DFT results

compound  system  method  remark  result
CH<sub>2</sub>C(a) → CH<sub>2</sub>(a) + C(a), Mo<sub>5</sub>Si<sub>3</sub>(110), Si termination  -  harmonic transition-state theory on r2SCAN+rVV10//rev-vdW-DF2  the same calculation in rev-vdW-DF2 missed its lab check on barriers; the barrier may be too low, as DFT didn't follow the whole path  200 °C forward rate constant, log10(k/s⁻¹) -5.2; 300 °C forward rate constant, log10(k/s⁻¹) -2.0; 400 °C forward rate constant, log10(k/s⁻¹) 0.2; log₁₀(k_−1/s⁻¹), reverse step, per site with θ = 1 for each reacting adsorbate, T = 300 °C 4.3
low-k organosilicate glass (SiCOH) with a 1:1 CH3:Si ratio (Si<sub>22</sub>C<sub>22</sub>O<sub>33</sub>H<sub>66</sub> supercell)  reaction Si-CH3 + HF → Si-F + CH4 of one molecule with one Si-CH3 bond, scission of one 1.86 Å bond chosen for its low-lying transition state, with 2 O and 2 C around the attacked silicon and 3 H and 1 Si around the leaving carbon, whose other bonds lie 110°, 111° and 112° from it  rev-vdW-DF2 on r2SCAN+rVV10 geometries  barely checked against measurements; the glass is a bond-switching model; probably about 0.2 eV too low, to judge by coupled cluster on molecules  reaction barrier measured from the free molecule and the empty glass 1.23 eV; activation energy E<sub>a</sub> from the lowest-energy pre-reaction state at the bond 1.72 eV
electron-impact cracking of TeCl<sub>4</sub> gas to TeCl<sub>3</sub>⁺ + Cl + 2e⁻  -  r2SCAN-D4//ωB97X-D3(BJ)  not checked against measurements  thermochemical threshold at 0 K 10.40 eV
cubic indium sesquioxide  Ni dopant on an In site, In site surrounded by 6 O atoms averaging 2.18 Å away, m<sub>tot</sub>(q = +1) = 0 μB, m<sub>tot</sub>(q = 0) = 1 μB  r2SCAN meta-GGA  such barriers missed their lab check, and real ones can be far lower  classical electron-capture energy barrier from the crossing of the configuration-coordinate curves, initial charge +1 0.01 eV; Marcus-theory energy barrier to electron capture, initial charge +1 0.01 eV